| Crystal | Symmetry | System | Method | net magnetic moment μ [μ_B/atom] |
|---|---|---|---|---|
| Li2Fe3TeO8 | P63mc | +0.75% biaxial strain in the (0001) plane | DFT (PBE) | 0.96 |